When H2O2/aminated m-HfO2(001) (3.8 μ-NH2 and 3.8 μ-OH per nm²) (molecular adsorption, coverage 0.95 nm⁻²) is calculated with r2SCAN+rVV10 (remark: the surface is metastable, as it has a lower form), the d_min(O_ads-Hf_surf) is 2.42 angstrom, the shortest O-H···O hydrogen bond length, from the adsorbate's H to the acceptor is 1.67 angstrom, the largest Δd(O-H) on adsorption is 0.036 angstrom and the largest Δr(O–O) upon adsorption is 0.016 angstrom.